first transition state in the aqueous cleavage of the Hf-N bond of Hf(OH)3-NH2 (a cluster model of the oxidised surface of a nitride of Hf) by H2O2 (keeping its O-O bond), 3 further explicit waters, etchant at 1 mol/L, a path on which the metal first binds the new group; at this point: Hf-O forms | ωB97M-V/SMD//B3LYP-D4 | Wiberg bond index of the Hf–N bond to the leaving group: 0.33 | IAO charge on the central Hf atom: 1.79 e | net atomic charge of the leaving N from IAO population analysis: -0.80 e | WBI(Hf–O, forming): 0.04
third transition state in the aqueous cleavage of the Hf-N bond of Hf(OH)3-NH2 (a cluster model of the oxidised surface of a nitride of Hf) by H2O2 (keeping its O-O bond), 3 further explicit waters, etchant at 1 mol/L, a path on which the metal first binds the new group; at this point: Hf-O forms and 2 H transfers | ωB97M-V/SMD//B3LYP-D4 | Wiberg bond index of the Hf–N bond to the leaving group: 0.34 | IAO charge on the central Hf atom: 1.67 e | net atomic charge of the leaving N from IAO population analysis: -0.79 e | WBI(Hf–O, forming): 0.45
fourth transition state in the aqueous cleavage of the Hf-N bond of Hf(NH2)3-NHHf(NH2)3 (a cluster model of a nitrogen-rich nitride of Hf) by H3PO4, 3 further explicit waters, etchant at 1 mol/L, a path on which the metal first binds the new group; at this point: H transfer | ωB97M-V/SMD//B3LYP-D4 | Wiberg bond index of the Hf–N bond to the leaving group: 0.42 | IAO charge on the central Hf atom: 1.64 e | net atomic charge of the leaving N from IAO population analysis: -0.94 e
the third transition state in the aqueous cleavage of the Hf-N bond of Hf(NH2)3-NHHf(NH2)3 (a cluster model of a nitrogen-rich nitride of Hf) by H3PO4, 3 further explicit waters, etchant at 1 mol/L, a path on which the metal first binds the new group; at this point: Hf-O forms | ωB97M-V/SMD//B3LYP-D4 | Wiberg bond index of the Hf–N bond to the leaving group: 0.55 | IAO charge on the central Hf atom: 1.69 e | net atomic charge of the leaving N from IAO population analysis: -0.94 e | WBI(Hf–O, forming): 0.07
first transition state in the aqueous cleavage of the Hf-N bond of Hf(OH)3-NH2 (a cluster model of the oxidised surface of a nitride of Hf) by HF, 3 further explicit waters, etchant at 1 mol/L, a path on which the metal first binds the new group; at this point: Hf-F forms | ωB97M-V/SMD//B3LYP-D4 | Wiberg bond index of the Hf–N bond to the leaving group: 0.35 | IAO charge on the central Hf atom: 1.73 e | net atomic charge of the leaving N from IAO population analysis: -0.80 e | WBI(Hf–F, forming): 0.12
intermediate in the aqueous cleavage of the Hf-N bond of Hf(NH2)3-NHHf(NH2)3 (a cluster model of a nitrogen-rich nitride of Hf) by HF, 3 further explicit waters, etchant at 1 mol/L, a path on which the metal first binds the new group; at this point: with the bond whole and a new group other than water on the metal | ωB97M-V/SMD//B3LYP-D4 | Wiberg bond index of the Hf–N bond to the leaving group: 0.47 | IAO charge on the central Hf atom: 1.54 e | net atomic charge of the leaving N from IAO population analysis: -0.95 e
first transition state in the aqueous cleavage of the Hf-N bond of Hf(NH2)3-NHHf(NH2)3 (a cluster model of a nitrogen-rich nitride of Hf) by F⁻, 3 further explicit waters, etchant at 1 mol/L, a path on which the metal first binds the new group; at this point: Hf-F forms | ωB97M-V/SMD//B3LYP-D4 | Wiberg bond index of the Hf–N bond to the leaving group: 0.46 | IAO charge on the central Hf atom: 1.54 e | net atomic charge of the leaving N from IAO population analysis: -0.96 e | WBI(Hf–F, forming): 0.09
intermediate in the aqueous cleavage of the Hf-N bond of Hf(OH)3-NHHf(OH)3 (a cluster model of the oxidised surface of a nitride of Hf) by H3PO4, 3 further explicit waters, etchant at 1 mol/L, a path on which the metal first binds the new group; at this point: with the bond whole and a new group other than water on the metal | ωB97M-V/SMD//B3LYP-D4 | Wiberg bond index of the Hf–N bond to the leaving group: 0.48 | IAO charge on the central Hf atom: 1.71 e | net atomic charge of the leaving N from IAO population analysis: -0.96 e
third transition state in the aqueous cleavage of the Hf-N bond of Hf(NH2)3-NHHf(NH2)3 (a cluster model of a nitrogen-rich nitride of Hf) by H2O2 (keeping its O-O bond), 3 further explicit waters, etchant at 1 mol/L, a path on which the metal first binds the new group; at this point: Hf-N breaks | ωB97M-V/SMD//B3LYP-D4 | Wiberg bond index of the Hf–N bond to the leaving group: 0.08 | IAO charge on the central Hf atom: 1.60 e | net atomic charge of the leaving N from IAO population analysis: -0.99 e